Calculated properties

α-quartz SiO2 (space group P3221), As on Si's site next to F on O's site, charge -1, spin 1/2, about C1 symmetry, nucleus: Si with 4 O at 1.60 to 1.63 Å, 3.0 Å from the atom with the most spin by DFT-HSE06 (remark: this charge is never the stable one; the isotropic part lacks core polarization) => A_iso(²⁹Si) -10.8 MHz, silicon-29 dipolar hyperfine coupling constant (A∥ − A_iso)/2 -1.01 MHz